{"formula": "Pt4Sb4Th3", "sg": "#121", "xc": "HSE06", "computed minimum vertical gap between the valence and conduction bands [eV]": 1.19}